First-principles data

Within HISS, oxygen-vacancy–nitrogen complex near the interface of an amorphous Al2O3 film on amorphous InGaZnO4 (z = 1.4 Å into amorphous Al2O3, with z = 0 at interface 2) (remark: one site in one model; a nearby site is lower; a lower state of another sort isn't counted; a lower structure may be missing; not checked against measurements) is found to have a passivation reaction energy at the midgap Fermi level of amorphous InGaZnO4, chemical potential set by N2 molecules (negative if exothermic) of 3.31 eV and a ΔE of the reaction defect + NH3 → passivated defect + 3/2 H2 at EF = midgap of amorphous InGaZnO4 (ΔE < 0 exothermic) of 4.54 eV.

Within r²SCAN, an O vacancy–N complex near the amorphous Al2O3/bixbyite In2O3(001) interface (z = 5.2 Å into amorphous Al2O3, with z = 0 at interface 1) (remark: one site in one model; a nearby site is lower; a lower state of another sort isn't counted; a lower structure may be missing; includes a wider rearrangement of the stack; not checked against measurements) is found to have an energy of the passivation reaction (products minus reactants), with the atomic chemical potential set by N2 molecules and EF at the centre of the gap of bixbyite In2O3 of -1.21 eV and a passivation reaction energy (negative if exothermic) from NH3, releasing 3/2 H2 (Fermi level at mid-gap of bixbyite In2O3) of -0.22 eV.

oxygen-vacancy–nitrogen complex near the interface of an amorphous SiO2 film on amorphous InGaZnO4 (z = 0.7 Å into amorphous InGaZnO4, with z = 0 at interface 2) was studied in HSE06 (remark: one site in one model; a lower structure may be missing; not checked against measurements), where its passivation reaction energy at the midgap Fermi level of amorphous InGaZnO4, chemical potential set by N2 molecules (negative if exothermic) equals 2.95 eV and its ΔE of the reaction defect + NH3 → passivated defect + 3/2 H2 at EF = midgap of amorphous InGaZnO4 (ΔE < 0 exothermic) equals 4.06 eV.

oxygen-vacancy–nitrogen complex near the interface of an amorphous Al2O3 film on amorphous InGaZn4O7 (z = 2.2 Å into amorphous InGaZn4O7, with z = 0 at interface 1) was studied in r²SCAN (remark: one site in one model; a lower structure may be missing; not checked against measurements), where its passivation reaction energy at the midgap Fermi level of amorphous InGaZn4O7, chemical potential set by N2 molecules (negative if exothermic) equals 1.11 eV and its ΔE of the reaction defect + NH3 → passivated defect + 3/2 H2 at EF = midgap of amorphous InGaZn4O7 (ΔE < 0 exothermic) equals 2.10 eV.

oxygen-vacancy–nitrogen complex near the interface of an amorphous HfO2 film on amorphous In2O3 (z = 0.0 Å into amorphous HfO2, with z = 0 at interface 1) was studied in HISS (remark: one site in one model; a lower structure may be missing; includes a wider rearrangement of the stack; not checked against measurements), where its passivation reaction energy at the midgap Fermi level of amorphous In2O3, chemical potential set by N2 molecules (negative if exothermic) equals 1.14 eV and its ΔE of the reaction defect + NH3 → passivated defect + 3/2 H2 at EF = midgap of amorphous In2O3 (ΔE < 0 exothermic) equals 2.37 eV.